Simulation summary

HgCd3Te4 (Amm2), same cell size and shape as HgZn3Te4; rMGGAC; theoretical direct gap Eg,dir: 1.837 eV; vs experiment: Cd0.75Hg0.25Te (alloy, F-43m): optical gap 1.15 eV (film, electrodeposited as x = 0.72, annealed at 300 C with Hg loss, optical absorption)
Nb2CuC (R-3m), same cell size and shape as Nb2AuC; r2SCAN meta-GGA; mean nearest-neighbor separation: 2.373 Å; average nearest-neighbor distance at the 12-coordinate Cu site: 3.027 Å
YCu4Al (F-43m); DFT (PBEsol); formation energy per atom: -0.29 eV atom⁻¹
HfSe2Cl2 (P-1); r²SCAN+D3(BJ); electron effective mass m*: 1.04 m_0